- α-quartz SiO2 (P3221), B on Si's site next to P on Si's site, net spin 0 μB at charge 0 and 1 μB at charge -1, in a metastable form at charge 0: DD-r2SCAN (remark: one charge is never the lowest (negative U)) (0/-) CTL above the VBM 9.37 eV, (0/-) CTL below the CBM 1.21 eV